| formula | functional | remark | work function φ [eV] |
|---|---|---|---|
| coherently strained Al monolayer on Ru(0001) | r²SCAN+rVV10 | the added element's arrangement is assumed | 4.44 |